{"formula": "Pd2TiSi", "sg": "No. 63", "xc": "DFT (r2SCAN)", "interband ε2 (0.5 eV)": 34, "interband ε2 (0.75 eV)": 27, "interband ε2 (1 eV)": 31, "interband ε2 (1.25 eV)": 33, "interband ε2 (1.5 eV)": 33, "interband ε2 (2 eV)": 25}